rev-vdW-DF2//r2SCAN+rVV10 gives the reaction O-H* + Ir(MeCp)(chd) → O-Ir(chd)* + MeCpH (Ir(MeCp)(chd) = (1,3-cyclohexadiene)(methylcyclopentadienyl)iridium) at a full inhibitor layer of (dimethylamino)trimethylsilane (bound by SiMe3(NMe2) + H* → SiC3H9* + C2H7N; 2.8 per nm²), less one molecule per cell, on a-SiO2 (4.1 OH/nm²) (1.45 nm² cell) (remark: not checked against measurements; one patch of a glass that a learned potential made; the slab has a lower form) a TS energy relative to separated reactants of 1.35 eV, an activation barrier from the adsorbed state of 1.97 eV, a ΔETS = ETS(with inhibitor) − ETS(without inhibitor), best site on each surface of 0.57 eV, an E(adsorbed products) − E(separated reactants) of 0.67 eV and a reaction energy from the separated reactants to the separated products of 1.35 eV.